Formula; System; Theory; Remark; Result
aqueous cleavage of the Si-O bond of Si(CH3)3-OSi(OH)3 (a cluster model of a silylated oxide or low-k film) by acetic acid; 3 further explicit waters, etchant at 1 mol/L, associative path; ωB97M-V/SMD//B3LYP-D4; this method missed its lab check; "Gibbs free energy of the reactant complex relative to the separated reactants at 25 °C 13.7 kJ/mol; free energy of activation from the separated reactants to the first transition state at 25 °C (Si–O bond formation with 2 hydrogen transfers) 117.5 kJ/mol; ΔG(INT) vs. separated reactants (adduct, 25 °C) 111.7 kJ/mol; Gibbs free energy ΔG at 25 °C of the second transition state, in which the Si–O bond breaks and H is transferred, referenced to infinitely separated reactants 113.4 kJ/mol; Gibbs energy ΔG of the post-reactive complex relative to the reactants at infinite separation (25 °C) 39.3 kJ/mol"
F⁻-induced Ti–N scission under aqueous conditions in the Ti(OH)3-NH2 cluster model of an oxidized titanium nitride surface; 3 further explicit waters, etchant at 1 mol/L, a path on which the metal first binds the new group; LC-ωPBE-D3(BJ)/SMD//B3LYP-D4; "this method missed its lab check; includes the metal's uptake of water; the metal may hold too few waters"; "Gibbs free energy of the reactant complex relative to the separated reactants at 25 °C 10.1 kJ/mol; Gibbs free energy change at 25 °C from the separated reactants to transition state 1 (Ti-F bond-forming step) 25.0 kJ/mol; relative Gibbs energy ΔG of the intermediate (bond uncleaved, incoming non-water group bound to the metal, 25 °C, separated reactants as zero) -16.4 kJ/mol; free energy of the second transition state (Ti–N bond breaking) relative to the isolated reactants at 25 °C 7.7 kJ/mol; Gibbs energy ΔG of the post-reactive complex relative to the reactants at infinite separation (25 °C) -4.5 kJ/mol"